Task: estimate the DFT-PBEsol result for tetragonal Sc₅Co₄Pd (P4/mmm) (remark: without LO-TO splitting).
Answer: highest zone-center phonon frequency 307 cm-1

Q: What does mBEEF give for the tetragonal Ti₂RuB₂(100) surface (P4/mbm) (5.8 Å film)?
A: The work function is 3.84 eV.

Q: What does mBEEF give for orthorhombic GaAlNP (Pmn2₁) (remark: doubtful: it includes the strain energy of another functional's geometry)?
A: The formation energy is -0.54 eV/atom.

Q: What does hybrid DFT (HSE06) give for the monoclinic Bi₂O₂Se(100) surface (C2/c) (4.1 Å film)?
A: The calculated smallest direct gap is 2.736 eV.

Task: estimate the DFT-PBEsol result for the (100) surface of Pb2Sn2S3Te (P-1) (13.8 Å film) (remark: doubtful: the cells may differ in a second way, such as a distortion that only some of them made, so their differences needn't come from the stated change).
Answer: ionization energy 4.97 eV

Q: What does PET-OMAD-S (machine-learned potential) give for monoclinic MgGaAs (C2)?
A: The formation energy is -0.32 eV/atom.

Q: What does hybrid DFT (HSE06) give for triclinic Zr₆NiSi₅ (P1̄) (far pair)?
A: The density of states within about 0.4 eV of the Fermi level is 0.414 states/eV per atom.

Task: estimate the DFT-PBEsol result for orthorhombic ScSn₂Ge (Cmcm).
Answer: density of states within about 0.4 eV of the Fermi level 0.454 states/eV per atom

Q: What does hybrid DFT (HSE06) give for the monoclinic Au₅Zn₂(001) surface (C2/c) (7.3 Å film)?
A: The work function is 4.89 eV.

Task: estimate the DFT (r2SCAN) result for the Sb(Si) defect (site 3 of 5) in orthorhombic VCoNi₃Si₇ (Amm2) (1 in 14).
Answer: lattice constant a 3.831 Å, lattice constant b 7.723 Å, lattice constant c 10.89 Å, mean distance from the doped site to its 4 nearest neighbours 2.431 Å and change in volume per atom 3.829 %

Q: What does DFT (LDA) give for Se substituting for S (site 4 of 6) in a sheet of Sb3AsS6 (1 in 18) (remark: doubtful)?
A: The ionization energy is 5.49 eV.

Task: estimate the DFT-PBEsol result for the V(S)× defect in trigonal Eu₂O₂S (P3̄m1) (30-atom cell).
Answer: mean outward shift of the defect site's first shell of neighbours 0.128 Å and largest shift of a host atom 0.129 Å

Q: What does MACE-MPA-0+D3(BJ) (machine-learned potential) give for a freestanding sheet of monoclinic NbS₂Br₂ (C2/m) (1 layer)?
A: The cleavage energy is 0.38 J/m2.

Q: What does r2SCAN+D4 give for the tetragonal CdZn₂O₃(100) surface (I4̄m2) (5.0 Å film)?
A: The ionization energy is 5.62 eV.

Task: estimate the rev-vdW-DF2 result for trigonal SbTe (P3̄m1).
Answer: lattice constant a 4.340 Å and lattice constant c 23.67 Å
Measurements on SbTe (P-3m1) find a = 4.26, c = 23.9 Å (BiSe type).

Task: estimate the hybrid DFT (HSE06) result for neutral antisite vanadium on the Se sublattice in monoclinic V₅Se₂S₂ (C2/m) (27-atom cell, from the pure elements) (remark: doubtful: it includes the strain energy of another functional's geometry).
Answer: formation energy 3.21 eV